First-principles data

An ultrathin sheet of Ge2CO2 (biaxial in-plane strain ε = -3%) was studied in GGA-PBEsol (remark: without LO-TO splitting), where its ω_max(Γ) equals 869 cm⁻¹.

TiSi (space group Cmmm, no. 65) was studied in DFT-LDA (remark: without LO-TO splitting), where its ω_max(Γ) equals 371 cm⁻¹.

ZrTiN2 (space group P4/mmm, no. 123) was studied in MACE-MPA-0 (machine-learned potential) (remark: without LO-TO splitting), where its ω_max(Γ) equals 510 cm⁻¹.

Within Stillinger-Weber (force field), Cd2SSe (space group P3m1, no. 156) (at 1 GPa) (remark: without LO-TO splitting) is found to have an ω_max(Γ) of 368 cm⁻¹.